DFT results

formula  space group  theory  remark  result
BeSnP2  I-42d  r2SCAN + spin-orbit coupling  -  S_undoped(600 K) with DOS scattering -112 μV K⁻¹; S_undoped(900 K) with DOS scattering -97 μV K⁻¹
Sr2CaF7  C2/m  r2SCAN  has imaginary modes; without LO-TO splitting  highest Γ-point phonon frequency 362 cm-1